Computed values

| compound | symmetry | system | method | remark | result |
|---|---|---|---|---|---|
| a-In-Ga-O (cation ratio In:Ga = 1:1) | - | O atom (neighbours Ga at 1.84 Å (which has 4 O), In at 2.05 Å (3 O), In at 2.19 Å (5 O); 1.9 Å from the defect) at an O vacancy with one H 3.4 Å away (charge 0; as H on metal; the missing O was bonded to 3 In and 1 Ga; the metals nearest to the vacant site are In at 1.6 Å, Ga at 2.2 Å, In at 2.3 Å, In at 3.3 Å and Ga at 3.6 Å) | DFT (r2SCAN) | not checked against measurements; a learned potential made the glass; this form is never the stable one in HSE06 | isotropic ¹⁷O hyperfine coupling -36.5 MHz; principal ¹⁷O hyperfine value (smallest in size) -22.0 MHz; principal ¹⁷O hyperfine value (middle in size) -22.2 MHz; principal ¹⁷O hyperfine value (largest in size) -65.3 MHz |
| NiSi | Pnma | Br trapped at a vacancy of Ni, Br with 5 Ni and 3 Si neighbors, one Si leaving its site to form the antisite Si_Ni, incl. vacancy formation, μ_Br from Br2(g), μ_Ni from pure Ni | RPBE on rescaled r2SCAN geometries | not checked against measurements | solution energy (without zero-point energy) 5.44 eV; solution energy (with zero-point energy from r2SCAN) 5.46 eV |
| beta-Ga2O3 | - | V_{Ga}–In_{Ga} complex, spin-1/2 complex with charge -2 and roughly Cs symmetry, on one Ga site with 4 bonds to O averaging 1.84 Å and another with 6 averaging 2.00 Å | r2SCAN on HSE06 geometries | - | net spin on all the Ga atoms -0.02 electrons; net spin on all the In atoms 0.00 electrons; net spin on all the O atoms 1.02 electrons |
| amorphous In-Zn oxide (In:Zn = 1:5) | - | Zn atom (neighbours O at 1.86, 1.87 and 1.97 Å; nearest metal Zn at 2.91 Å; 2.49 Å from the defect) at an O vacancy (charge +2; the missing O was bonded to 4 Zn; nearest metals Zn at 1.9 Å, Zn at 2.2 Å, Zn at 2.5 Å, Zn at 2.5 Å and Zn at 3.3 Å) | DFT (r2SCAN) | such values missed their lab check; a learned potential made the glass | quadrupole coupling C_Q of ⁶⁷Zn 51.7 MHz; field-gradient asymmetry η 0.50 |